r²SCAN+U, by a search for non-collinear orders gives triclinic FeMoO3 [P-1, no. 2] a net moment with spins free to turn of 0.00 μB per formula unit.

r²SCAN, by a search for non-collinear orders gives tetragonal LaTaReO6 [P-4n2, no. 118] a net moment with spins free to turn of 0.00 μB per formula unit.

r²SCAN+U, by a search for non-collinear orders predicts that CaCu3SnTc3O12 [P21/m] has a net moment with spins free to turn of 1.76 μB per formula unit.

r²SCAN+U, by a search for non-collinear orders predicts that hexagonal CuFeO3 [P63/mmc, no. 194] has a net moment with spins free to turn of 0.33 μB per formula unit.

r²SCAN, by a search for non-collinear orders gives trigonal FePd2Al3 [P-3m1, no. 164] a net moment with spins free to turn of 0.00 μB per formula unit.

r²SCAN+U, by a search for non-collinear orders predicts that MnFe6In3GaTiO18 [P3] has a net moment with spins free to turn of 5.00 μB per formula unit.

r²SCAN+U, by a search for non-collinear orders predicts that trigonal Na2BaMn(PO4)2 [P-3m1, no. 164] has a net moment with spins free to turn of 0.00 μB per formula unit.

r²SCAN+U, by a search for non-collinear orders gives rhombohedral CaMnFe4O8 [R3m, no. 160] a net moment with spins free to turn of 0.00 μB per formula unit.

r²SCAN+U+rVV10, by a search for non-collinear orders predicts that triclinic Fe9(OH)27·5H2O [P1, no. 1] has a net moment with spins free to turn of 0.00 μB per formula unit.

r²SCAN+U, by a search for non-collinear orders predicts that monoclinic CaMn8O16 [Pc, no. 7] has a net moment with spins free to turn of 0.00 μB per formula unit.

r²SCAN+U, by a search for non-collinear orders predicts that tetragonal Fe4Mo3O14 [P42/mcm, no. 132] has a net moment with spins free to turn of 5.03 μB per formula unit.

r²SCAN+rVV10, by a search for non-collinear orders gives MnAlSiPS3 [P3m1] a net moment with spins free to turn of 0.00 μB per formula unit.

r²SCAN+U, by a search for non-collinear orders predicts that orthorhombic CsFeO2 [Cmce, no. 64] has a net moment with spins free to turn of 0.00 μB per formula unit.

r²SCAN+U, by a search for non-collinear orders gives tetragonal FeMoO4 (iron(II) molybdate) [I41md, no. 109] a net moment with spins free to turn of 0.00 μB per formula unit.

r²SCAN, by a search for non-collinear orders predicts that trigonal Mg5Fe2O8 [P-3m1, no. 164] has a net moment with spins free to turn of 0.00 μB per formula unit.

r²SCAN+U, by a search for non-collinear orders predicts that hexagonal Cu9Mg8Fe3Sb4O27 [P-62m, no. 189] has a net moment with spins free to turn of 0.00 μB per formula unit.

r²SCAN, by a search for non-collinear orders gives orthorhombic Mn3WN4 [Pmn21, no. 31] a net moment with spins free to turn of 0.00 μB per formula unit.

r²SCAN+U, by a search for non-collinear orders predicts that orthorhombic ZnWO3 [Fddd, no. 70] has a net moment with spins free to turn of 0.00 μB per formula unit.

r²SCAN+rVV10, by a search for non-collinear orders predicts that monoclinic Tl4Os3TaO12 [C2, no. 5] has a net moment with spins free to turn of 0.00 μB per formula unit.

r²SCAN+U, by a search for non-collinear orders predicts that Cu5FeSc4Ga2O13 [P-6m2] has a net moment with spins free to turn of 0.00 μB per formula unit.

r²SCAN+U, by a search for non-collinear orders gives monoclinic La3Mn2Os3O14 [C2, no. 5] a net moment with spins free to turn of 0.00 μB per formula unit.

r²SCAN+U, by a search for non-collinear orders predicts that monoclinic Mg3MnFe4Mo4O16 [P2, no. 3] has a net moment with spins free to turn of 6.04 μB per formula unit.

r²SCAN+U+rVV10, by a search for non-collinear orders gives monoclinic PrCu3ScTc3O12 [P2/c, no. 13] (remark: 4f moments left out) a net moment with spins free to turn of 1.02 μB per formula unit.

r²SCAN+U, by a search for non-collinear orders predicts that cubic Th2Mo2O7 [Fd-3m, no. 227] has a net moment with spins free to turn of 0.00 μB per formula unit.